First-principles data

## the gas-phase reaction SiH2(NHtBu)2 + HF → SiHF(NHtBu)2 + H2
ωB97M(2)//PBE0-D3(BJ) results
remark: not checked against measurements; the barrier from the reactants' complex may be much higher
activation enthalpy at 298 K (one step, from separated reactants): 110.2 kJ/mol

## Mo at the (21-31) twin boundary in hcp Ru, substituting for Ru, 3.21 solute atoms per nm²
LAK + Landauer transport results
remark: the same calculation in r2SCAN missed its lab check on pure metals' clean boundaries; may not be converged
specific resistance added to the clean boundary's: 0.070 fΩ m²
specific resistance: 0.849 fΩ m²
mean electron reflection probability: 56.3 %
Landauer conductance per area: 0.6633 ×10¹⁵ S/m²